First-principles data

The (110) surface of MgZrPd2 (space group P4/mmm) (9.1 Å film) was studied in r2SCAN, where its work function φ equals 3.91 eV.

a tetragonal LaPtPdGa2(100) slab (space group P4/nmm, #129) (6.5 Å film) was studied in HSE12s, where its work function φ equals 3.76 eV.

Within r2SCAN, a hexagonal YMn6Ge6(10-11) slab (space group P6/mmm, #191) (3.9 Å film) is found to have a work function φ of 4.50 eV.

Within PBEsol, a monoclinic NiFe2Se4(001) slab (space group C2/m, #12) (15.6 Å film) is found to have a work function φ of 4.91 eV.

Within PBEsol, an orthorhombic NbCoGe(010) slab (space group Pnma, #62) (5.6 Å film) is found to have a work function φ of 4.59 eV.

The (11-20) surface of Hf4C2AsTe (space group P-6m2) (8.6 Å film) was studied in r2SCAN, where its work function φ equals 3.97 eV.

The (100) surface of MnFeCoNi (space group I-4m2) (6.9 Å film) was studied in PBEsol (remark: doubtful), where its work function φ equals 4.72 eV.

a delafossite silver aluminate(10-10) slab (space group R-3m, #166) (5.8 Å film) was studied in HSE06 (remark: doubtful), where its work function φ equals 6.06 eV.

Within PBEsol, an orthorhombic Hf3NbCN2(010) slab (space group Imm2, #44) (11.3 Å film) is found to have a work function φ of 3.24 eV.

a hexagonal Ta2PtAl3(10-10) slab (space group P63/mmc, #194) (4.5 Å film) was studied in PBEsol, where its work function φ equals 4.34 eV.

a tetragonal YRhNiB2C(100) slab (space group I-4m2, #119) (5.4 Å film) was studied in PBEsol, where its work function φ equals 4.19 eV.

Within r2SCAN, a trigonal LaScPt2Ge2(11-20) slab (space group P-3m1, #164) (8.7 Å film) is found to have a work function φ of 4.10 eV.

A slab model of the (100) surface of Ru4Ir4Co (about 8 Å thick (on the ordered crystal's own axes), with Cu for the outermost Ir) was studied in LDA, where its work function φ equals 4.63 eV.

Within PBEsol, a monoclinic In2AlF6(010) slab (space group C2/m, #12) (7.2 Å film) (remark: doubtful) is found to have a work function φ of 5.67 eV.

a tetragonal La3Cu2Zn(110) slab (space group P4/mmm, #123) (7.7 Å film) was studied in rev-vdW-DF2, where its work function φ equals 3.17 eV.

Within HSE06, a tetragonal Sc4Zn(101) slab (space group I4/mmm, #139) (12.7 Å film) is found to have a work function φ of 3.05 eV.